the strontium lead oxide Sr3Pb5O8 (Cm, No. 8) was studied in r2SCAN+rVV10, where its E_f equals -1.9 eV atom⁻¹.
Within WC, Ag1 B2 C8 Cu1 N8 (F-43m, No. 216) (remark: doubtful: it includes the strain energy of another functional's geometry) is found to have an E_f of 0.3 eV atom⁻¹.
Within DFT (PBEsol), Ca2 Lu1 O6 Sb1 (R-3, No. 148) is found to have an E_f of -2.7 eV atom⁻¹.
C2 Mo3 N2 Zr1 (C2/m, No. 12) was studied in HSE06 hybrid DFT (remark: doubtful: it includes the strain energy of another functional's geometry), where its E_f equals -0.4 eV atom⁻¹.
As1 Mg1 Sb1 Si1 (I212121, No. 24) was studied in mBEEF, where its E_f equals -0.2 eV atom⁻¹.
Within vdW-DF3-opt1, Y3CuAl5 intermetallic (P-62m, No. 189) (remark: doubtful: it includes the strain energy of another functional's geometry) is found to have an E_f of -0.5 eV atom⁻¹.
the iron copper oxide FeCuO3 (R-3, No. 148) was studied in r2SCAN+rVV10 (remark: not the ground state; doubtful: it includes the strain energy of another functional's geometry), where its E_f equals -1.2 eV atom⁻¹.
Within DFT-LDA, Pb4 S2 Se1 Te1 (C2/m, No. 12) (remark: doubtful: it includes the strain energy of another functional's geometry) is found to have an E_f of -0.6 eV atom⁻¹.
Ta3IrRu3Al (I4mm) was studied in r2SCAN meta-GGA, where its E_f equals -0.6 eV atom⁻¹.
Within r2SCAN+rVV10+SOC, C1 N1 Y4 (Imma, No. 74) (remark: doubtful: it includes the strain energy of another functional's geometry) is found to have an E_f of -0.9 eV atom⁻¹.
the strontium platinum nickel oxide Sr2PtNiO6 (R-3, No. 148) was studied in r2SCAN meta-GGA, where its E_f equals -1.7 eV atom⁻¹.
the cobalt hafnium zirconium silicide Co6HfZr2Si6 (Fmmm, No. 69) was studied in r2SCAN-L (remark: doubtful: it includes the strain energy of another functional's geometry), where its E_f equals -0.7 eV atom⁻¹.